When the etch step (*C)Si(OH)3 + H2O(g) → *CH + Si(OH)4(g) (H2O breaking the last Si-C back bond; once the site has reacted with 2 H2O) on hydrogen-terminated 4H-SiC(0001) with one Si-H bond per top-layer Si atom (0.98 nm² supercell) is calculated with RPBE//r²SCAN+rVV10 (remark: r2SCAN+rVV10 missed its lab check on barriers; on the hexagonally stacked one of this polytype's two terraces), the Ea (from the adsorbed state) is 1.53 eV and the TS energy relative to isolated reactants is 1.32 eV.

When the reaction O-H* + SiH(NMe2)3 → O-SiH(NMe2)2* + HNMe2 (first ligand exchange) on mixed OH- and H-terminated Ge(100)-(2×1), one of each on every dimer, OH all on one side of the dimer row (surface cell area 1.28 nm²) is calculated with RPBE//r²SCAN+rVV10 (remark: r2SCAN+rVV10 missed its lab check on barriers), the Ea from the adsorbed state is 0.77 eV, the ETS relative to separated reactants is 1.07 eV, the backward barrier from the adsorbed products is 0.98 eV and the effective energy barrier including the desorption step (largest climb from any state to any later state) is 1.07 eV.

We ran rev-vdW-DF2//r²SCAN+rVV10 on the ligand transfer F* + AlCl(CH3)2 → CH3* + AlFCl(CH3), which hands CH3 to a top Ga atom (originally bonded to 3 N and 3 F) on GaN(0001), with three F for every four top Ga atoms (1.40 nm² cell) (remark: r2SCAN+rVV10 missed its lab check on barriers; a barrierless path may exist; a bond has opened before the start, over an unknown barrier; other bonds change too; the polar slab has an unscreened field) and found that its Ea from the adsorbed state is 0.17 eV and its overall activation barrier including product desorption (maximum energy increase from any state to a subsequent one) is 3.08 eV.

We ran ωB97M-V//r²SCAN+rVV10 on the reaction O-H* + SiH2Cl2 → O-SiH2Cl* + HCl (first ligand exchange) on hydroxylated m-ZrO2(-111) with 4.5 bridging OH groups per nm² (surface cell area 1.33 nm²) (remark: r2SCAN+rVV10 missed its lab check on barriers; a higher saddle may lie on the way; the saddle covers only part of the step) and found that its Ea from the adsorbed state is 0.60 eV, its ETS relative to separated reactants is -1.30 eV and its effective energy barrier including the desorption step (largest climb from any state to any later state) is 1.59 eV.

We ran rev-vdW-DF2//r²SCAN+rVV10 on the reaction O-GaMe2* + iPrOH → O-GaMe(OiPr)* + CH4 (co-reactant's ligand exchange; following O-H* + GaMe3 → O-GaMe2* + CH4; the grafted Ga is bonded to one O and one OH of the surface) on low-cristobalite SiO2(101) carrying 4.9 single (Q³) SiOH groups per 100 Å² (1.63 nm² surface cell) (remark: r2SCAN+rVV10 missed its lab check on barriers) and found that its activation energy Ea measured from the adsorbed state is 1.12 eV, its TS energy relative to isolated reactants is 0.17 eV and its backward activation energy from the adsorbed product complex is 1.03 eV.

We ran r²SCAN+rVV10 on the etch step Cl(g) → Cl (on its neighbour Si), with none of the surface's bonds parted (the first reaction of Cl• near the Si-Si back bond of (*Si)2(*SiCl)SiCl; doped with As; As in place of a subsurface Si, two bonds from the site) on Si(100)-(2×1) surface with every surface dimer terminated by one Cl per atom (surface unit cell of 1.18 nm²) (remark: this method missed its lab check on barriers; a lower path may exist; another bond may react more easily; semilocal DFT tends to lower or remove radicals' barriers; the etchant has already bound at the start; the saddle may be that of another motion) and found that its reaction barrier with respect to the path's starting point is 0.02 eV.

When the reaction N-H* + B(OMe)3 → N-B(OMe)2* + MeOH (first ligand exchange) on β-Si3N4(0001) terminated with 6.0 NH2 and 6.0 NH groups per nm² (1.50 nm² surface cell) is calculated with r²SCAN+rVV10 (remark: this method missed its lab check on barriers), the activation energy Ea measured from the adsorbed state is 1.14 eV, the TS energy relative to isolated reactants is 0.57 eV, the backward activation energy from the adsorbed product complex is 0.87 eV and the overall Ea (max. rise from any state to a later state, incl. desorption) is 1.14 eV.

We ran HSE06-D3(BJ)//r²SCAN+rVV10 with a CCSD(T) cluster correction on the etch step (*Ge)(*Si)GeF2 + HF(g) → (*Ge)GeF3 + *SiH (HF breaking the Ge-Si back bond; once the site has reacted with 1 HF) on H-terminated Si0.5Ge0.5(100)-(2×1) with one H per dimer atom (at the Ge (initially F 1.75/1.77 Å, Si 2.39 Å, Ge 2.43 Å) where the 2.39 Å bond breaks, 1.22 nm² cell area) (remark: r2SCAN+rVV10 missed its lab check on barriers; one random arrangement of the alloy) and found that its Ea (from the adsorbed state) is 2.32 eV, its TS energy relative to isolated reactants is 1.97 eV and its reverse activation energy is 2.17 eV.